{"formula": "In2TeSe", "sg": "P-3m1", "case": "sheet, 1 layer", "xc": "HSEsol", "calculated lowest direct band-gap energy E_dir [eV]": 1.834}
{"formula": "KCdAs", "sg": "P4/nmm, no. 129", "case": "(100) surface plane, t_film = 11.3 Å", "xc": "HSE06 hybrid DFT", "calculated lowest direct band-gap energy E_dir [eV]": 0.759}
{"formula": "Cd6S2Se3Te", "sg": "P31m, no. 157", "case": "(10-10) surface plane, t_film = 19.3 Å", "xc": "HSE06 hybrid DFT", "calculated lowest direct band-gap energy E_dir [eV]": 2.050}
{"formula": "ordered GaAs0.5Sb0.5", "sg": "Pmn2_1, no. 31", "case": "(100) surface plane, t_film = 8.3 Å", "xc": "HISS", "calculated lowest direct band-gap energy E_dir [eV]": 1.708, "expt.": "bulk GaAs0.5Sb0.5 (alloy, F-43m): band gap 0.81 eV"}